Calculated properties

Task: estimate the r2SCAN+rVV10//rev-vdW-DF2 result for the MoO2Br2* + SiCl3* → MoO2Br* + SiBrCl3* step on the (110) surface of Mo3Si with Si termination (remark: this method puts whole depositions too far uphill; an adsorbed state has a lower form, perhaps behind a barrier).
Answer: energy of reaction with all species adsorbed separately 1.30 eV

Q: What does RPBE//rev-vdW-DF2 give for the elementary step CHCO* + * → CH* + CO* on Mo(111) (remark: not checked against measurements)?
A: The energy of reaction with all species adsorbed separately is 0.20 eV.

Q: What does optB88-vdW//r2SCAN+rVV10 give for the reaction MoCl5 → MoCl4* + Cl* at a full inhibitor layer of butanethiol (bound by BuSH → C4H9S* + ½ H2; 5.6 per nm²) on clean TiN(100) (1.78 nm² of surface per supercell) (remark: not checked against measurements; other bonds change too; the inhibitors move aside, over an unknown barrier; the reference layer relaxed to a lower form)?
A: The reaction energy from the separated reactants to the adsorbed products is 0.03 eV.

Q: What does r2SCAN+rVV10//rev-vdW-DF2 give for the reaction AlH2* + CuI* → AlH2I* + Cu* on Cu(111) (remark: this method puts whole depositions too far uphill)?
A: The energy of reaction with all species adsorbed separately is 0.05 eV.

Task: estimate the ωB97M-V//r2SCAN+rVV10 result for the reaction O-H* + HfCpCl3 → O-Hf(C5H5)Cl2* + HCl (HfCpCl3 = trichloro(cyclopentadienyl)hafnium) on methylated amorphous SiO2 with 2.8 Si-CH3/nm² and 1.4 OH/nm² (model of SiOCH) (1.45 nm² of surface per supercell) (remark: not checked against measurements; one patch of a glass that a learned potential made; the slab may have a lower form).
Answer: reaction energy from the separated reactants to the adsorbed products -0.68 eV, reaction energy from the separated reactants to the separated products -0.34 eV and byproduct desorption energy, E_des 0.34 eV

Task: estimate the optB88-vdW//rev-vdW-DF2 result for the reaction RuO(chd)* → Ru(chd)* + O* on Ru(10-15) (chd: 1,3-cyclohexadiene) (remark: this method puts whole depositions too far uphill).
Answer: energy of reaction with all species adsorbed separately -0.52 eV

Task: estimate the optB88-vdW//r2SCAN+rVV10 result for the reaction [C2H5O]* + Mo(PhEt)2 → [C2H5O]Mo(PhEt)* + PhEt (Mo(PhEt)2 = bis(ethylbenzene)molybdenum) at a full inhibitor layer of ethanol (bound by EtOH + OH* → C2H5O* + H2O; 5.4 per nm²) on a-Al2O3 (7.2 OH/nm²) (1.11 nm² of surface per supercell) (remark: not checked against measurements; one patch of a glass that a learned potential made; the separated products may be too high; the slab has a lower form).
Answer: reaction energy from the separated reactants to the separated products 2.03 eV

Task: estimate the ωB97M-V//r2SCAN+rVV10 result for the reaction [C2H5O]* + HfI4 → I* + [C2H5O]HfI3 at a full inhibitor layer of ethanol (bound by EtOH + OH* → C2H5O* + H2O; 5.9 per nm²) on amorphous HfO2 with 6.7 OH per nm² (1.19 nm² cell) (remark: not checked against measurements; in the adsorbed product the ligand only bridges to the surface; one patch of a glass that a learned potential made).
Answer: reaction energy from the separated reactants to the adsorbed products -1.08 eV

Task: estimate the rev-vdW-DF2 result for the CH3CH2C(O)CHCHC + O → CH3CHC(O)CHCHC + OH reaction with all species adsorbed on Rh(211) (remark: not checked against measurements).
Answer: energy of reaction with all species adsorbed separately -0.29 eV

Q: What does PBE0-D3(BJ) on r2SCAN+rVV10 geometries give for the reaction Si-CH3 + HCl → Si-Cl + CH4 of one molecule with one Si-CH3 bond in hydrogenated amorphous silicon carbonitride (SiCN:H) with 39% H (modelled as Si36N22C28H54) (lowest found in a search over such bonds) (remark: the same calculation in r2SCAN+rVV10 missed its lab check on reaction energies; the glass is a bond-switching model)?
A: The energy change on reaction (starting from the free gas and the empty glass, by-product lost to the gas phase, negative if energetically favoured) is -1.30 eV.

Task: estimate the optB88-vdW//rev-vdW-DF2 result for NH* dissociation to H* and N* on the Al/Ir-terminated IrAl(110) surface (remark: not checked against measurements).
Answer: energy of reaction with all species adsorbed separately 0.41 eV

Q: What does RPBE//rev-vdW-DF2 give for CF3C(O)CC(CF)O_ads → CC(O)CC(CF3)O_ads + F_ads on aluminum-terminated theta-phase CuAl2(001) (remark: not checked against measurements; the surface itself rearranges)?
A: The energy of reaction with all species adsorbed separately is -2.01 eV.

Task: estimate the PBE0-D3(BJ) on r2SCAN+rVV10 geometries result for the reaction Si-CH3 + H2 → Si-H + CH4 of one molecule with one Si-CH3 bond in OSG (SiCOH) with two methyl groups per three Si atoms (modeled as Si27C18O45H54) (avg. over 3 typical bond sites) (remark: the same calculation in r2SCAN+rVV10 missed its lab check on reaction energies; the glass is a bond-switching model).
Answer: energy change on reaction (starting from the free gas and the empty glass, by-product lost to the gas phase, negative if energetically favoured) -0.06 eV

Q: What does r2SCAN+rVV10 give for the reaction Si-C + HF → Si-F + H-C of one molecule with one Si-C bond in amorphous SiBCN containing 8 atomic percent hydrogen (modeled as Si28B24N54C8H10) (at one 1.77 Å bond picked for a low product, with the attacked Si bonded to 2 N and 1 C, and the leaving C to 1 B and 2 Si at angles of 110° and 117° to the bond) (remark: this method missed its lab check on reaction energies; the glass is a bond-switching model; other bonds change too; this glass's gap and easiest reactions may be those of defects; the molecule splits at another bond first; the attacked bond doesn't fully break)?
A: The ΔE_rxn (vs. free molecule + empty glass, negative = favourable) is -3.54 eV.

Q: What does rev-vdW-DF2 give for cleavage of hydrogen from surface-bound Si3H8, with SiH3SiH2SiH2 and H both staying adsorbed, on C54-TiSi2(111) terminated by silicon (remark: not checked against measurements)?
A: The energy of reaction with all species adsorbed separately is -0.41 eV.

Task: estimate the r2SCAN+rVV10 result for the reaction H* + H* → H2(g) (recombinative desorption) at two bonded surface atoms (Ga-H and N-H) on otherwise clean GaN(10-10), with one Al atom in the nearest like top site that isn't bonded to the site (slab model with a 1.32 nm² lateral cell) (remark: not checked against measurements).
Answer: reaction energy ΔE_r to the isolated products 1.94 eV, reaction energy to the adsorbed products, before desorption 1.78 eV and E_des (product) 0.16 eV